DFT results

Crystal & Space group & Case & Functional & Remark & net magnetization [μ_B/atom] \\
\hline
KCeSe₄ & No. 125 & - & EV93 & - & 0.17 \\
Sc₂ZrCo₃ & No. 123 & (101) slab, thickness t = 11.8 Å & PBEsol & - & 0.11 \\
HfZrVS₆ & No. 146 & isolated sheet, 1L nanosheet & PBEsol+SOC & - & 0.11 \\
TaMnPt2 & I4/mmm & (100) surface, 5.8 Å film & HSE03 & - & 0.87 \\
CoPtF6 & R-3 & (10-10) surface, 4.3 Å film & HSE06 & - & 0.54 \\
FeTi2O5 & Cmcm & (001) surface, 15.0 Å film & HSE06 & - & 0.50 \\
MnGeTe₃ & No. 148 & - & r²SCAN+rVV10 & - & 0.80 \\
Co3Cu & - & (11-20) film, about 7 Å thick ({110} on the underlying cubic axes), with Pt for the outermost Cu & AM05 & - & 1.29 \\
Zr₃TiVN₅ & No. 44 & (010) slab, thickness t = 6.7 Å & HSE06 & not the ground state & 0.29 \\
NaSmSe₂ & No. 166 & (112̄0) slab, thickness t = 6.3 Å & PBEsol & - & 1.25 \\
MnBiO₄ & No. 141 & - & PBEsol+SOC & - & 0.33 \\
MnSbS₂Cl & No. 62 & (010) slab, thickness t = 7.5 Å & HSE06 & not the ground state & 1.00 \\
Fe5Co6Al & - & (001) film, about 12 Å thick ({110} on the underlying cubic axes), with Ir for the outermost Co & HSE06 & - & 1.96 \\
Ca₂GdYLi₄Pb₄ & No. 12 & - & HSE12s & - & 0.59 \\
V3Co7 & C2/m & (100) surface, 6.2 Å film & PBEsol & doubtful & 0.28 \\
Rb₂VSe₅ & No. 5 & (001) slab, thickness t = 4.9 Å & HSE06 & not the ground state & 0.12 \\